Simulation summary

Q: What does PET-OMat-S (machine-learned potential) give for Al$_{2}$Cu$_{3}$Ti$_{5}$ [P3m1, #156]?
A: The V/N is 15.4 Å³/atom.

Task: estimate the r2SCAN+D3(BJ)-ATM result for ZrTaRu2 [P4/mmm] (-1.2% uniaxial strain along [100]).
Answer: electronic density of states near the Fermi level (within about 0.2 eV) 0.739 states/eV per atom, average electron speed at the Fermi level 3.845 10⁵ m/s, E(ε) − E(0) 2.301 meV/atom and uniaxial stress (tension positive) -3.788 GPa

Task: estimate the DFT-PBEsol result for Ag2CdSiSe3Te [Cm] (at 0.5 GPa).
Answer: computed bandgap 0.25 eV

Task: estimate the DFT-HSE06 result for Cd2GeSe4 [I-42m].
Answer: average electron effective mass 0.19 m_e

Q: What does vdW-DF3-opt2 give for InZn$_{7}$Ba$_{2}$ [P-4m2, #115] (remark: doubtful: it includes the strain energy of another functional's geometry)?
A: The ΔE$_{f}$ is -0.24 eV/atom.

Q: What does MACE-MPA-0 (machine-learned potential) give for CsGeBiI6 [P-31m]?
A: The shear sound speed (polycrystalline) is 0.741 km/s and the θ$_{D}$ from elastic constants is 67.01 K.

Q: What does DFT-r2SCAN give for ZnTa$_{2}$ [Fmmm, #69]?
A: The V/N is 16.8 Å³/atom.

Task: estimate the DFT-r2SCAN result for La3CeCu2O8 [Amm2].
Answer: magnetic moment 0.01 μB per atom